initial complex formed between IrH(PF₃)₃ and HI in the gas phase before the oxidative-addition step that yields IrH₂I(PF₃)₃, S = 0; r2SCAN-D4//ωB97X-D3(BJ) (remark: not checked against measurements); enthalpy at 298 K relative to the separated reactants -47.9 kJ/mol
monoclinic HfO₂, Ta dopant on a Hf site neighboring a La dopant on a Hf site, net charge 0 e; r2SCAN; Bader charge of Hf (one atom 4.5 Å from the defect's centre) 2.65 e; Bader charge of Hf (one atom 4.7 Å from the defect's centre) 2.64 e
elementary step CCHCH₂CCCHCHC* → CCH₂CHC* + CCHCHC* on Rh(211) at an O precoverage of 5.6 nm⁻², slab cell with a surface area of 1.07 nm²; rev-vdW-DF2 (remark: this method missed its lab check on clean surfaces' barriers; the layer rearranges into a higher form than its reference, and a lower one may exist; the barrier may be too high, as the path starts above the reactants' lowest state; the saddle has no imaginary mode on a rigid slab; the surface itself rearranges; the search may have missed a lower arrangement of the layer); reverse activation barrier from the separately adsorbed products 1.61 eV
hydroxylated α-Al₂O₃(0001) surface bearing 15.3 bridging OH per nm², reaction O-GaEt2* + H2O → O-GaEt(OH)* + C2H6 (co-reactant's ligand exchange; following O-H* + GaEt3 → O-GaEt2* + C2H6; the grafted Ga is bonded to one O and one OH of the surface), A_cell = 1.37 nm²; HSE06-D3(BJ)//r2SCAN+rVV10 (remark: not checked against measurements); reaction energy (from the separated reactants to the separated products) -1.06 eV; reaction energy (from the separated reactants to the adsorbed products, before desorption) -1.33 eV; desorption energy of the gaseous product 0.27 eV
(0001) surface of β-Si₃N₄ with NH₂ and NH coverages of 6.0 and 6.0 nm⁻², Si atom (in Cl4H3N2Si2; bonded to 3 Cl and Si) of the adsorbed product of the step N-Si(SiCl3)Cl2* + N2H4 → N-Si(SiCl3)Cl(NHNH2)* + HCl (earlier: Si2Cl6 binds at N-H and loses Cl as HCl; SiCl3 = trichlorosilyl), coverage 0.67 × 10¹⁴ cm⁻²; r2SCAN on r2SCAN+rVV10 geometries (remark: the product may have lower forms); Bader charge of Si (ground state) 1.74 e; Bader charge of Si (with the core hole, counting its charge) 1.31 e; adsorbate's gain of Bader electrons with the core hole (which overstates the charge transfer) 0.13
α-cristobalite SiO2(101) with 4.9 single silanols per nm², reaction O-AlEt2* + O3 → O-AlEt(CH2CH2-OOOH)* (oxidant's insertion; following O-H* + AlEt3 → O-AlEt2* + C2H6; the grafted Al is bonded to one O and one OH of the surface), 1.63 nm² cell; ωB97M-V//r2SCAN+rVV10 (remark: not checked against measurements; a higher saddle may lie on the way; a lower path may exist; a spin crossing wasn't calculated; one determinant describes ozone poorly); transition-state energy (relative to the separated reactants) -0.17 eV; reverse barrier (from an intermediate) 2.63 eV
gas-phase formation of TaCl₃F₂ and HF from TaCl₂F₃ and HCl by protonolysis; transition-state theory with Eckart tunneling on CCSD(T)//ωB97X-D3(BJ) (remark: the same calculation in ωB97M-V missed its lab check on rates; its basis overbinds saddles with such heavy atoms, so the barrier is probably too low); log10 of the rate constant in cm³ molecule⁻¹ s⁻¹ (100 °C, high-pressure limit) -17.1; log10 of the rate constant in cm³ molecule⁻¹ s⁻¹ (200 °C, high-pressure limit) -16.3; log10 of the rate constant in cm³ molecule⁻¹ s⁻¹ (300 °C, high-pressure limit) -15.8; log10 of the rate constant in cm³ molecule⁻¹ s⁻¹ (400 °C, high-pressure limit) -15.4
acid ionization [WO(C₆H₄O₂)(C₆H₅O₂)(OH)](aq) ⇌ H⁺(aq) + [WO(C₆H₄O₂)₂(OH)]⁻(aq), ligand, in any protonation state: catecholate; LC-ωPBE-D3(BJ)/SMD//B3LYP-D4 with no outer waters and a literature proton hydration energy (remark: the same calculation in ωB97M-V/SMD missed its lab check; the method's mean absolute error on like measurements is 4.1 log units); pKa at 25 °C 1.2
the reaction CH3CH2I* → CH3CHI* + H* on Ru(0001) precovered with 1.3 cod per nm², 1.59 nm² cell, cod: 1,5-cyclooctadiene; optB88-vdW//rev-vdW-DF2 (remark: the same calculation in rev-vdW-DF2 missed its lab check on clean surfaces' barriers; a lower path, on which other bonds change too, may exist; any barrier to entering the layer is left out; a reactant or product has no intact minimum; further bonds break past the saddle); energy of the transition state relative to the gas-phase reactant -0.26 eV
I-precovered Mo(110) (6.2 × 10¹⁴ I cm⁻²): H₂* → 2 H*, slab cell with a surface area of 1.12 nm²; RPBE//rev-vdW-DF2; reverse activation barrier from the separately adsorbed products 1.07 eV; energy of the transition state relative to the gas-phase reactant 0.20 eV; energy of the transition state less that on the clean surface, both relative to the gas 0.34 eV
o-ZrO₂ (Pca2₁, polar) with 3.12% of O sites vacant and uncompensated, (111) film, biaxial strain of +2%, Zr₃₂O₆₂ cell, uniform switching where the spacer layers take over the polar role and vice versa; PBEsol (remark: not checked against measurements); switching barrier 32.4 meV per formula unit; energy of the reversed state relative to the start, with the dopants left in place 13.7 meV per formula unit; spontaneous polarization (half the charge switched along c) 50.0 μC/cm²
P21/c Hf₀.₇₅Zr₀.₂₅O₂ with 12.5% of the cations replaced by Y, charge-balanced by O vacancies at 3.12% site concentration, cell and ions relaxed to zero stress, single Hf₂₁Zr₇Y₄O₆₂ SQS cell; LDA; mean static permittivity (at fixed strain) 17.6; lowest principal static permittivity (at fixed strain) 15.2; middle principal static permittivity (at fixed strain) 18.0; highest principal static permittivity (at fixed strain) 19.6